Simulation summary

Task: estimate the HSE06 result for the Pt(Ga) defect in zinc-blende GaAs (charge +1, spin 1, about Cs symmetry, nucleus: As with 4 Ga at 2.45 to 2.46 Å, 6.18 Å from the atom with the most spin) (remark: the ground state is unsure; sensitive to the k-mesh; the isotropic part lacks core polarization; in a test radical the isotropic part was over 25% off the all-electron value).
Answer: principal ⁷⁵As hyperfine value (smallest in size) 15.3 MHz, principal ⁷⁵As hyperfine value (middle in size) 15.8 MHz and principal ⁷⁵As hyperfine value (largest in size) 28.8 MHz